According to r2SCAN, K$_2$PbSe$_2$O$_8$ in R-3m, no. 166 (-2.4% (11-20) biaxial strain) has a lowest optical phonon at the zone centre (negative if imaginary) of 12.36 cm⁻¹, a mean electronic relative permittivity of 3.125 and a long-wavelength refractive index (mean over directions) of 1.768.
At the GFN1-xTB (tight binding) level, NbWSSe$_3$ in P3m1, no. 156 (pressure: 8 GPa) shows a lowest optical phonon at the zone centre (negative if imaginary) of 42.69 cm⁻¹.
At the PBEsol level, tetragonal Fe2B in I4/mcm (at 16 GPa) shows a lowest optical phonon at the zone centre (negative if imaginary) of 215.1 cm⁻¹.
According to PBEsol, Sr$_2$TaNbO$_7$ in Cm, no. 8 has a lowest optical phonon at the zone centre (negative if imaginary) of 79.05 cm⁻¹, a mean electronic relative permittivity of 3.390 and a long-wavelength refractive index (mean over directions) of 1.841.
At the r2SCAN level, AuIn2 in Fm-3m (-1.6% uniaxial strain along [111]) shows a lowest optical phonon at the zone centre (negative if imaginary) of 115.4 cm⁻¹.
According to r2SCAN, chalcopyrite copper gallium diselenide (uniaxial strain ε = -0.8% along [100]) has a lowest optical phonon at the zone centre (negative if imaginary) of 65.39 cm⁻¹.
According to MACE-MPA-0 (machine-learned potential), ScPt2Si2 in C2/m has a lowest optical phonon at the zone centre (negative if imaginary) of 87.27 cm⁻¹.
According to PBEsol, L12 titanium trialuminide (uniaxial strain ε = +1% along [110]) has a lowest optical phonon at the zone centre (negative if imaginary) of 257.1 cm⁻¹.